Calculated properties

transition-state theory on r²SCAN+rVV10 (no better than guessing on published processes) gives the initial uptake of tetrakis(dimethylamido)hafnium after the inhibitor trimethoxy(propyl)silane (100 Pa; a full layer wherever it stays) on bare W(110) vs. amorphous Si3N4, NH2 and NH densities 4.3 and 4.3 nm⁻² (precursor at 10 Pa) (remark: this method missed its lab check on sticking probabilities; first steps on ideal surfaces, not a film's selectivity; one patch of a glass that a learned potential made; the slab has a lower form; this approach missed its lab check on selectivity) a log10 of the uptake rate on W(110) over that on Si3N4 (150 °C) of -14.8. optB88-vdW//r²SCAN+rVV10 gives the reaction [C5H8O2]H* + RuO4 → [C5H8O2]ORuO2(OH)* at a full inhibitor layer of pivalic acid (bound by tBuCOOH + OH* → C5H9O2* + H2O; 2.8 per nm²), less one molecule per cell, on non-crystalline SiO2 with 4.1 surface OH groups per square nanometer (1.45 nm² cell) (remark: not checked against measurements; one patch of a glass that a learned potential made; the slab has a lower form) a transition-state energy (relative to the separated reactants) of 0.76 eV, an activation barrier (from the adsorbed state) of 1.42 eV and a reaction energy (from the separated reactants to the adsorbed products) of -1.21 eV. DD-RSH-CAM predicts that the point defect B_Y in cubic Y2O3 (on the 8a site with 6 O neighbours at a mean 2.28 Å) (remark: the carriers may be the host's own; a charge may not be stable; the host's gap may be too wide) has a transition level above valence band (+4/+3) of 1.60 eV, a transition level below conduction band (+4/+3) of 5.48 eV, a transition level above valence band (+3/+1) of 1.82 eV and a transition level below conduction band (+3/+1) of 5.26 eV. LAK on r²SCAN geometries gives an O atom (bonded to 1 In, 1 Ga and 1 Zn; 3.32 Å from the defect) at an O vacancy holding one H (charge -1; as H on metal; the missing O was bonded to 2 In and 1 Ga; nearest metals Ga at 1.7 Å, In at 2.1 Å, Zn at 2.7 Å, In at 3.4 Å and Zn at 3.5 Å) in non-crystalline In–Ga–Zn oxide with [In]:[Ga]:[Zn] = 4:2:3 (remark: such values missed their lab check; a learned potential made the glass; it may ionize in a larger cell; metals trap two of the electrons, and in HSE06 such forms are almost never as stable as charge +1; includes a lasting rearrangement of the glass) a quadrupole coupling C_Q of ¹⁷O of 6.14 MHz. r²SCAN ΔSCF gives an O atom (of a hydroxyl; neighbours In at 2.25 Å (which has 6 O), In at 2.25 Å (6 O), In at 2.45 Å (5 O); H at 0.987 Å; 0.99 Å from the defect) at an O vacancy holding two H (charge +2; as one H on metal and a hydroxyl; the missing O was bonded to 3 In; nearest metals In at 2.1 Å, In at 2.1 Å, In at 2.3 Å, In at 3.4 Å and In at 3.6 Å) in a-InZnO (In:Zn = 5:1) (remark: a learned potential made the glass; includes a lasting rearrangement of the glass; without the cell's charged background, about 0.2 eV higher per unit of positive charge) a core-level O 1s binding-energy shift (relative to its element's mean in the defect-free film) of 1.23 eV. HSE06-D3(BJ)//r²SCAN+rVV10 predicts that the reaction O-H* + HfCp(NMe2)3 → O-Hf(C5H5)(NMe2)2* + HNMe2 (HfCp(NMe2)3 = (cyclopentadienyl)tris(dimethylamido)hafnium) at a full inhibitor layer of butylamine (bound by BuNH2 + OH* → C4H10N* + H2O; 4.2 per nm²), less one molecule per cell, on non-crystalline HfO2 with 6.7 surface OH groups per square nanometer (1.19 nm² cell) (remark: not checked against measurements; a surface atom is drawn up, over an unknown barrier; one patch of a glass that a learned potential made; the separated products may be too high) has a reaction energy (from the separated reactants to the separated products) of -0.06 eV. r²SCAN+rVV10 predicts that a freestanding (100)-oriented ZrO2 thin film 6 cation layers thick, cut from the ferroelectric orthorhombic Pca2_1 phase (polar axis c, at +3% biaxial strain, bare) (remark: not checked against measurements; it may have no barrier to the lower form; only metastable) has an effective coordination number in cation layer 1 (counted from the face with the higher vacuum level) of 4.8, an effective coordination number in cation layer 2 (counted from the face with the higher vacuum level) of 5.9, an effective coordination number in cation layer 3 (counted from the face with the higher vacuum level) of 6.3, an effective coordination number in cation layer 4 (counted from the face with the higher vacuum level) of 6.5, an effective coordination number in cation layer 5 (counted from the face with the higher vacuum level) of 6.5 and an effective coordination number in cation layer 6 (counted from the face with the higher vacuum level) of 4.9. r²SCAN+rVV10//rev-vdW-DF2 gives the reaction Al(Me-amd)(CH3)2* → Al(CH3)2* + Me-amd* on Ru(0001) (Me-amd: N,N'-dimethylacetamidinate) (remark: this method puts whole depositions too far uphill; a bond is so stretched that an adsorbate may be little more than its pieces) a reaction energy (each species adsorbed separately) of 0.21 eV.